Calculated properties

## first-order saddle point on the gas-phase protolysis pathway from WCl$_4$F + HF to WCl$_3$F$_2$ + HCl, reaction path with spin multiplicity 2
ωB97X-D3(BJ) results
W-Cl distance (breaking bond): 2.57 Å
W-Cl Mayer bond order (breaking bond): 0.51
H-F distance (breaking bond): 1.29 Å
H-F Mayer bond order (breaking bond): 0.31
W-F distance (forming bond): 2.06 Å
W-F Mayer bond order (forming bond): 0.54